compound; symmetry; system; method; remark; mean electron mass [m_e]
Li2GeS3 (lithium metathiogermanate); Imm2, no. 44; -; LDA; -; 0.41
BiAg2ScS4; P2/m, no. 10; -; AK13; -; 0.28
TlGeSbBr6; P312; -; PBEsol; doubtful; 0.48
SnGe2SiO8; Cmmm, no. 65; +1.6% uniaxial deformation along [010]; mBJ; -; 0.32
davemaoite (calcium metasilicate); Pm-3m, no. 221; -; PBEsol; -; 0.39
Zn4S2SeTe; P3m1, no. 156; -; PBEsol; -; 0.11
Al6Ba4O12Se; I-43m, no. 217; -; PBEsol; -; 0.40
In2Al3As3Sb2; Imm2; +1.5% biaxial strain in the (001) plane; AM05; -; 0.05
Zn3Mg2Se4Te; Imm2, no. 44; -; LDA; -; 0.12
Sn4Ca2Se3S3; P2/m, no. 10; -; HLE17; -; 0.28
C5H12N2S; P2_1/c, no. 14; under an applied pressure of 1 GPa; r2SCAN+D3(BJ); doubtful; 3.32
C8H6N2O2S4; P-1, no. 2; -; HSE06+D3; doubtful; 1.08
trigonal Se; P3121; +4.5% uniaxial strain along [11-20]; LDA; doubtful: it relaxed to a cell whose proportions differ from the given one's by over 8%; 0.08
Pb3ZnSSe3; Cm; -; HISS; -; 0.38
AlAsSiS; P3m1; -1% biaxial strain in the (0001) plane; LAK; -; 0.55
AlMg2NaSeS3; Cm, no. 8; +1% (010) biaxial strain; GLLB-SC; -; 0.31
PbTlIBr2; Cmc2_1, no. 36; fixed CsPbIBr2 cell; optPBE-vdW; doubtful; 0.48
Pb5Mg2S5Se2; Cm, no. 8; -; LDA; -; 0.23
HfSc2SrO6; R-3, no. 148; -; LAK; doubtful; 1.56
CrAgLiO4; I-4, no. 82; -; vdW-DF-C09; -; 1.91
MnPbF6; P-1; on the lattice of MnSnF6; PBEsol; doubtful; 1.53
ScLiSe2; P3m1, no. 156; -; r2SCAN; -; 0.94
PdSrSb2O6; R3, no. 146; fixed SrPdBi2O6 cell; PBEsol; -; 1.11
Sn2MgO3; C2/m, no. 12; -2% (001) biaxial strain; r2SCAN+D3(BJ); -; 0.61
C6H13ClN2; Cmc21; at 2 GPa; TASK; -; 1.32
CaGe2S3; P-3m1; -; HISS; -; 0.27
K2NiF4-type calcium orthogermanate; -; +0.75% (001) biaxial strain; LDA; -; 0.46
LiS (lithium disulfide); P6_3/mmc, no. 194; +1.5% (0001) biaxial strain; HSE06; -; 0.59
Tl2SeCl4Br2; I4/mmm; -1.5% biaxial strain in the (001) plane; TM; -; 0.55
ReNa3O4; Imm2, no. 44; -; r2SCAN; doubtful; 6.85
Li9BiSb2; Immm; +0.75% biaxial strain in the (001) plane; PBEsol; doubtful; 0.36
Ba2LaSbO6; R-3; -; LDA; -; 0.63